DFT results

compound, space group, method, remark, result
BaPdCuSi, R3m, r2SCAN meta-GGA, -, 11 component of the elastic stiffness tensor in Voigt notation 134 GPa; 12 component of the elastic stiffness tensor in Voigt notation 59.2 GPa; 13 component of the elastic stiffness tensor in Voigt notation 28.6 GPa; 33 component of the elastic stiffness tensor in Voigt notation 112 GPa; 44 component of the elastic stiffness tensor in Voigt notation 12.5 GPa; 14 component of the elastic stiffness tensor in Voigt notation -2.3 GPa
NaBiMgS3, P21/m, r2SCAN meta-GGA, -, formation energy per atom -1.11 eV/atom
monoclinic KAgMgCl4, "P21/m, no. 11", HSE06 hybrid DFT, -, calculated energy band gap 4.76 eV
rhombohedral Ca2PdSi, "R3m, no. 160", r²SCAN+rVV10, -, Vzz(Pd) 12.2 ×10²¹ V/m²; asymmetry parameter of the electric field gradient at Pd 0.00; Pd quadrupolar coupling magnitude 195 MHz; highest nuclear quadrupole resonance frequency of palladium 58.4 MHz; Vzz(Si) 3.00 ×10²¹ V/m²; asymmetry parameter of the electric field gradient at Si 0.00
rhombohedral Ag6TcF12, "R-3, no. 148", r2SCAN meta-GGA, -, dNN(Tc–F) 1.94 Å; dNN(Ag–F) 2.18 Å
tetragonal Zr4MnRu3, "P4/mmm, no. 123", r2SCAN meta-GGA, -, volume per atom 17.6 Å³/atom
LaFeGa2, Cmcm, r²SCAN+SOC, -, magnetic anisotropy energy density 0.77 MJ/m³; magnetocrystalline anisotropy energy 0.39 meV per magnetic atom
tetragonal AlCrTiO6, "P42nm, no. 102", r²SCAN+U, -, number of electrons in occupied 2p states per O atom 4.9; occupied O 2p band center relative to the Fermi level -3.35 eV
monoclinic ordered InI0.2Br0.8, "C2/m, no. 12", r²SCAN+rVV10, -, ΔE(VB1–VB2) 0.76 eV
Ti6V2Mo, P-1, r2SCAN meta-GGA, -, partial DOS of Ti 3d states at EF per eV and Ti atom 1.01; partial DOS of V 3d states at EF per eV and V atom 0.82; partial DOS of Mo 4d states at EF per eV and Mo atom 0.51
Li3SbS4, Pmn21, HSE06 hybrid DFT, -, calculated energy band gap 3.36 eV
monoclinic Ni2AlP, "P21/c, no. 14", r2SCAN meta-GGA, "metallic, and in good metals electrons carry most of the heat", Pugh's ratio B/G 2.12; vl 6.66 km/s; shear-wave speed cs 3.58 km/s; mean sound velocity vm 4.00 km/s; characteristic Debye temperature Θ 518 K; κ_min 1.5 W m-1 K-1